First-principles data

zirconium(III) nitride (space group Fm$\bar{3}$m), (110) equi-biaxial tensile straining with free Poisson relaxation perpendicular to the plane by DFT-PBEsol (remark: past the first instability in r2SCAN) -> mean in-plane true stress σ$_{∥}$ (biaxial ε = 10%) 37.3 GPa, mean in-plane true stress σ$_{∥}$ (biaxial ε = 12%) 41.6 GPa, mean in-plane true stress σ$_{∥}$ (biaxial ε = 14%) 45.1 GPa, mean in-plane true stress σ$_{∥}$ (biaxial ε = 16%) 47.8 GPa, mean in-plane true stress σ$_{∥}$ (biaxial ε = 18%) 49.7 GPa, mean in-plane true stress σ$_{∥}$ (biaxial ε = 20%) 51.0 GPa
Ru (space group Fm-3m), in biaxial tension in (100), equal strains in the plane, free along its normal by DFT (r2SCAN) (remark: run without spin, though a magnetic state lies lower at the highest stress) -> mean in-plane true stress σ$_{∥}$ (biaxial ε = 0.8%) 3.90 GPa, mean in-plane true stress σ$_{∥}$ (biaxial ε = 2%) 9.34 GPa, mean in-plane true stress σ$_{∥}$ (biaxial ε = 4%) 18.0 GPa